formula, space group, system, theory, remark, result
cyclic adsorbate cyclo[C(CC)CHCHCHCH] on a Mo(110) slab, -, -, r²SCAN+rVV10//rev-vdW-DF2, the same calculation in rev-vdW-DF2 missed its lab check, formation energy (against CH4(g) and H2(g)) 6.57 eV
the gas-phase reaction Hf(CH3O)(MeCp)2(CH3) + C6H5OH → Hf(OC6H5)(CH3O)(MeCp)2 + CH4, -, "second reactant: a molecular model of a phenolic hydroxyl; surface modeled: an oxidised carbon mask, or a resist", r²SCAN-D4//ωB97X-D3(BJ), not checked against measurements, "activation enthalpy at 298 K (from separated reactants, singlet path) 17.7 kJ/mol"
famatinite (Cu3SbS4), -, geometry optimized at the r²SCAN level, r²SCAN + spin-orbit coupling + Boltzmann transport with a constant mean free path, "not checked against measurements; it has a gap, or nearly one, in some functional, so may be no metal", "transverse orbital magnetoresistance Δρ/ρ (averaged over three axes, with field times mean free path at 100 T nm) 3.0 %; transverse orbital magnetoresistance Δρ/ρ (averaged over three axes, with field times mean free path at 1000 T nm) 120 %; longitudinal orbital magnetoresistance Δρ/ρ (averaged over three axes, with field times mean free path at 100 T nm) 1.8 %; longitudinal orbital magnetoresistance Δρ/ρ (averaged over three axes, with field times mean free path at 1000 T nm) 22 %"
bare Cu(111), -, "surface Cu atom (bonded to 9 Cu, and to Zr of the adsorbate; 0.3 Å below the adsorbate-free surface's top heavy atom) beside intact adsorbed ZrCl4, coverage 1.14 per nm²", r²SCAN ΔSCF on r²SCAN+rVV10 geometries, "its lab check passed, but had no case like this", "core-level Cu 2p3/2 binding energy (from the Fermi level, calibrated to one measured line) 933.35 eV; core-level Cu 2p3/2 binding-energy shift (relative to the substrate's own line) 0.55 eV; initial-state part of the Cu 2p3/2 shift (relative to the substrate's own line) 0.83 eV; final-state (screening) part of the Cu 2p3/2 shift (relative to the substrate's own line) -0.28 eV"
monoclinic HfO2, "P2_1/c, monoclinic", "hafnium-site molybdenum, charge -3, spin 1/2, about C1 symmetry, nucleus: O with 3 Hf at 2.09 to 2.19 Å and 1 Mo at 2.17 Å, 2.17 Å from the atom with the most spin", DD-PBE0 on HSE06 geometries, this charge is never the stable one, isotropic ¹⁷O hyperfine coupling a 2.58 MHz; axial ¹⁷O hyperfine coupling b (A∥ = a + 2b) -3.35 MHz; quadrupole coupling eQVzz/h of ¹⁷O -1.42 MHz; net spin on the atom (in its Voronoi cell) 0.034 electrons
gas-phase abstraction Rh(cod)Cp + H → Rh(cyclo[CH2CH2CHCHCH2CHCHCH])Cp + H2, -, "cod: 1,5-cyclooctadiene", r²SCAN-D4//ωB97X-D3(BJ), the same calculation in ωB97M-V missed its lab check on transition metals' reaction enthalpies, reaction enthalpy at 298 K -76.9 kJ/mol
"clean Si(001)-2×1, strained by −3.0% in its plane", -, "reaction Sn (second layer) + Si (top layer) → Sn (top layer) + Si (second layer) (direct exchange between the top two layers; the two bonded atoms swap places directly, with no adatom or vacancy to help), 2.22 nm² cell", r²SCAN+rVV10, not checked against measurements, reaction energy -0.83 eV
clean α-Al2O3(0001) slab, -, "F atom (bonded to Al of the surface) of the adsorbed product of the step MoF6 → MoF5* + F*, adsorption density 0.73 nm⁻²", r²SCAN ΔSCF on r²SCAN+rVV10 geometries, "its lab check passed, but had no case like this; the product may have lower forms", "core-level F 1s binding energy (from the vacuum level of the adsorbate-free surface, calibrated to one measured line) 689.01 eV"
the reaction Ru(cymene)(chd)(g) → Ru(s) + cyclo[C(C(CH2)(CH3))CHCHC(CH3)CHCH](g) + C6H6(g) + 2 H2(g), -, "chd: 1,3-cyclohexadiene, cymene: p-cymene", r²SCAN+rVV10//rev-vdW-DF2, "this method missed its lab check, putting depositions too far uphill", electronic reaction energy 0.73 eV; reaction free energy with each gas at 1 bar (200 °C) -1.86 eV; reaction free energy with each gas at 1 bar (300 °C) -2.31 eV; reaction free energy with each gas at 1 bar (400 °C) -2.75 eV
gas-phase ion-pair formation e⁻ + ScCp → Sc⁺ + Cp⁻ + e⁻, -, -, ωB97M-V//ωB97X-D3(BJ), not checked against measurements, thermochemical threshold energy at 0 K 8.11 eV
gaseous MoO2⁻, -, "quartet, anion of: molybdenum dioxide", B2GP-PLYP-D3(BJ)//ωB97X-D3(BJ), "the doublet is spin-contaminated, so the true gap may differ much", electronic energy of the doublet relative to the quartet 0.36 eV
Au on Se's site in free-standing monolayer 2H-WSe2, -, -, rev-vdW-DF2, such values missed their lab check, transition level above valence band (+1/0) 0.55 eV; transition level below conduction band (+1/0) 1.05 eV; transition level relative to the vacuum level (+1/0) -4.77 eV; transition level above valence band (0/-1) 1.50 eV; transition level below conduction band (0/-1) 0.10 eV; transition level relative to the vacuum level (0/-1) -3.81 eV
ZnInGaO4, "R3m, rhombohedral", "interstitial iron, ordered cell, q = +3, 5 unpaired spins, no phonon-electron scattering, isotropic average", r²SCAN + T-matrix and Boltzmann transport, "this method missed its lab check on dopants that give free carriers; the defect's scattering is probably a little low; leaves out scattering by the defect's spin or reorientation; the real, disordered material conducts heat much less well", threshold defect concentration (lowering the lattice thermal conductivity at 300 K by 10%) 1.3e+19 cm⁻³; threshold defect concentration (lowering the lattice thermal conductivity at 300 K by 50%) 3.2e+20 cm⁻³
FeB-type HfSi, "Pnma, orthorhombic", -, r²SCAN + spin-orbit coupling + Boltzmann transport, the same calculation in r2SCAN missed its lab check, "electron mean free path at 295 K, as ρλ over the phonon-limited resistivity (along a) 16.4 nm; electron mean free path at 295 K, as ρλ over the phonon-limited resistivity (along b) 16.3 nm; electron mean free path at 295 K, as ρλ over the phonon-limited resistivity (along c) 16.9 nm; current-weighted electron mean free path at 295 K (along a) 17.5 nm; current-weighted electron mean free path at 295 K (along b) 17.5 nm; current-weighted electron mean free path at 295 K (along c) 18.0 nm"
L12 Al3Sc, "Pm-3m, cubic", scandium vacancy defect, r2SCAN, not checked against measurements, isotropic principal value of the elastic dipole (positive if it expands the crystal) -3.5 eV
isolated neutral Al–Ta diatomic system, -, "lowest-lying state found, classical elastic scattering, repulsive part of the interaction, vs. relative kinetic energy", scalar-relativistic Hartree-Fock, not checked against measurements, momentum-transfer cross section (at 100 eV) 3.99 Å²; momentum-transfer cross section (at 300 eV) 2.36 Å²; momentum-transfer cross section (at 1000 eV) 1.19 Å²; momentum-transfer cross section (at 3000 eV) 0.603 Å²